DFT results

crystal & symmetry & theory & lattice thermal conductivity in its best direction at 300 K by the Boltzmann equation in r2SCAN [W/(m K)] \\
\hline
Hf$_3$WN$_6$ & Cmc2$_1$ & r2SCAN & 7.21 \\